First-principles data

YB6 (Pm-3m), Bi substituting for Y, 1 in 8 by MS-PBEl -> density of states within about 0.4 eV of the Fermi level 0.182 states/eV per atom
Mg5IrPd4 (P4/mmm) by PBEsol -> bulk modulus 114 GPa
InAlSe2 (Cc) by PET-OMAD-S (machine-learned potential) -> volume 26 Å³/atom
(11-20)-oriented TiNbCAs surface (P-3m1), 6.5 Å film by PBEsol -> density of states within about 0.2 eV of the Fermi level 0.467 states/eV per atom
(001)-oriented Al surface (P4_132), 5.2 Å film by LDA -> density of states within about 0.2 eV of the Fermi level 0.414 states/eV per atom
(110)-oriented Zr2RuPd surface (P4/mmm), 6.8 Å film by HSE06 -> density of states within about 0.2 eV of the Fermi level 0.575 states/eV per atom
ScHOSe (P21/m) by r2SCAN -> volume 14 Å³/atom
Cs2NiCl5 (I4mm), neutral vacancy on the Cl sublattice (site 2 of 2), 32-atom cell, from the pure elements by PBEsol -> formation energy 1.0 eV
(11-20)-oriented PbSnSe2 surface (R-3m), 8.5 Å film by PBEsol -> surface energy 0.3 J/m2
(010)-oriented PtNi5Al6 surface (Cmmm), 18.5 Å film by MGGAC -> density of states within about 0.2 eV of the Fermi level 0.427 states/eV per atom
Sc6InS4 (P2_1/m), neutral vacancy on the Sc sublattice (6-fold site), 44-atom cell by HSE06 -> density of states within about 0.4 eV of the Fermi level 0.402 states/eV per atom
HgZn3S3Te (Cm), Li at the Hg position, 1 in 4 by r2SCAN -> lattice constant a 15.04 Å, lattice constant b 3.873 Å, lattice constant c 6.965 Å, mean distance from the doped site to its 4 nearest neighbours 2.489 Å, change in volume per atom -2.512 %